{"compound": "Cl12 Re1 Te2", "space_group": "P-1, no. 2", "system": "ε_[001] = -2.4%, uniaxial", "method": "DFT-LDA", "maximum atom-resolved spin moment [μ_B]": 1.930}
{"compound": "Ag1 Mn1 Na1 Te2", "space_group": "Cm, no. 8", "system": "pressure: 1 GPa", "method": "HSE06 hybrid DFT", "maximum atom-resolved spin moment [μ_B]": 4.452}
{"compound": "B1 Mo1 O4", "space_group": "I-4, no. 82", "system": "at the lattice parameters of CrBO4", "method": "DFT (PBEsol)", "maximum atom-resolved spin moment [μ_B]": 0.767}
{"compound": "Cd1 Cr2 O6 Sn1", "space_group": "R3, no. 146", "method": "PBEsol+U", "maximum atom-resolved spin moment [μ_B]": 2.911}
{"compound": "Nb1 O8 Ta1 V2", "space_group": "Pnc2, no. 30", "system": "pressure: 12 GPa", "method": "DFT (PBEsol)", "remark": "doubtful: differences from other cells or methods may come from unequal k-meshes, smearings or other settings", "maximum atom-resolved spin moment [μ_B]": 1.238}
{"compound": "cubic perovskite TlNiF3", "system": "+2% biaxial (110) strain at constant perpendicular cell length", "method": "HSE06 hybrid DFT", "remark": "doubtful: the result may have an error that comes from the set-up or the analysis", "maximum atom-resolved spin moment [μ_B]": 1.808}
{"compound": "Co3 Sc2 Zr1", "space_group": "P4/mmm, no. 123", "method": "r2SCAN meta-GGA", "maximum atom-resolved spin moment [μ_B]": 1.227}
{"compound": "Mo1 S4 Tl4", "space_group": "P-43m, no. 215", "method": "DFT (PBEsol)", "remark": "doubtful", "maximum atom-resolved spin moment [μ_B]": 0.165}